compound  space group  case  functional  remark  result
ferroelectric orthorhombic HfO2  -  Y-on-Hf substitution paired with an O vacancy defect, most stable geometry for each charge state  HSE06 hybrid DFT  not checked against measurements  charge-state +1 relaxation volume, Fermi level pinned to the valence band edge 5.3 Å3; relaxation volume in charge state +1 with the Fermi level at the conduction band minimum 6.7 Å3; rate of change of the formation energy with equibiaxial tensile strain in (001), charge +1, Fermi level at the top of the valence band -54 meV/%; strain coefficient of the formation energy for uniaxial stress along [100], tension positive, charge state q = +1, EF = VBM -34 meV/%
4H-SiC  P63mc  Ga on Si's site next to N on C's site, in its lowest form at each charge  DD-r2SCAN  not checked against measurements  relaxation volume of the defect with charge 0 1.4 Å3; rate of change of formation energy with (001) in-plane biaxial tensile strain at charge 0 -34 meV/%; strain derivative of the defect formation energy under uniaxial tension along [100], charge state 0 -14 meV/%
wurtzite GaN  P6_3mc  B-on-Ga substitution paired with the Be interstitial, most stable geometry for each charge state  r2SCAN meta-GGA  not checked against measurements  charge-state +2 relaxation volume, Fermi level pinned to the valence band edge -1.2 Å3; relaxation volume in charge state +2 with the Fermi level at the conduction band minimum 10.2 Å3; rate of change of the formation energy with equibiaxial tensile strain in (001), charge +2, Fermi level at the top of the valence band -69 meV/%; lowest slope of formation energy vs. tensile strain among defect orientations, uniaxial stress along [100], charge +2, Fermi level at the valence band maximum -51 meV/%; max ∂E_form/∂ε for [100] uniaxial stress, tension positive, maximum taken over orientations, charge state q = +2, εF = VBM 32 meV/%